- orthorhombic CdGaInO4 (No. 74): PBEsol lowest optical phonon at the zone centre (negative if imaginary) 94.26 cm⁻¹, mean lattice thermal conductivity at 300 K 11.39 W/(m K), mean lattice thermal conductivity at 300 K with a single isotope of each element 11.50 W/(m K)
- MgZn7O8 (P3m1), -1.5% biaxial strain in the (0001) plane: DD-r2SCANH theoretical smallest direct gap 3.807 eV
- orthorhombic Cu2O6SiSn (No. 25), sheared by +2.25% between the [100] and [010] axes: PBEsol+U (remark: not the ground state; doubtful: it relaxed to a cell whose proportions differ from the given one's by over 8%) largest spin moment on one atom 0.753 μB, energy relative to the unstrained cell 0.464 meV/atom, shear stress 0.569 GPa
- rhombohedral Pb4S5Zn (No. 166): HSE06 theoretical band gap 0.65 eV